PBEsol gives a Mo dopant on a Ru site (Mo(Ru)) in TiSi2-type Al2Ru (sublattice concentration 1/8) (remark: doubtful) a cell spin magnetic moment of 0.418 Bohr magnetons and a largest atomic spin magnetic moment of 0.142 Bohr magnetons.
OFR2 gives a Mo dopant on a Ta site (Mo(Ta)) (site 1 of 2) in orthorhombic VNbTa2O10 (Amm2, No. 38) (sublattice concentration 1/4) a cell spin magnetic moment of 1 Bohr magnetons and a largest atomic spin magnetic moment of 0.322 Bohr magnetons.
r2SCAN predicts that a Pd dopant on a Ca site (Pd(Ca)) in fluorite calcium difluoride (sublattice concentration 1/8) has a cell spin magnetic moment of 2 Bohr magnetons and a largest atomic spin magnetic moment of 1.547 Bohr magnetons.
r2SCAN gives a neutral Na monovacancy (V(Na)) in a sheet of Na2PdCl6 (disodium hexachloropalladate) (36 atoms per supercell) a cell spin magnetic moment of 1 Bohr magnetons and a largest atomic spin magnetic moment of 0.116 Bohr magnetons.